{"formula": "gas-phase reaction Hf(iBu)(NMe2)3 → HfH(NMe2)3 + Me2C=CH2", "xc": "r²SCAN-D4//PBE0-D3(BJ)", "remark": "not checked against measurements", "activation enthalpy at 298 K (one step) [kJ/mol]": 117.1}
{"formula": "gas-phase reaction GeH4 + NH3 → GeH3(NH2) + H2", "xc": "CCSD(T)//PBE0-D3(BJ)", "remark": "not checked against measurements; the barrier from the reactants' complex may be much higher", "activation enthalpy at 298 K (one step, from separated reactants) [kJ/mol]": 221.3}
{"formula": "gas-phase reaction ScCp3 + H2O → ScCp2(OH) + CpH", "xc": "CCSD(T)//PBE0-D3(BJ)", "remark": "not checked against measurements; the reactants first form a complex; the barrier from the reactants' complex may be much higher", "activation enthalpy at 298 K (one step, from separated reactants) [kJ/mol]": -15.9}
{"formula": "exchange reaction ZrCl₄(g) + SiH₂I₂(g) → ZrCl₃I(g) + SiH₂ClI(g)", "xc": "PBE0-D3(BJ)//ωB97X-D3(BJ)", "remark": "not checked against measurements", "activation enthalpy at 298 K (from separated reactants, singlet path) [kJ/mol]": 68.8}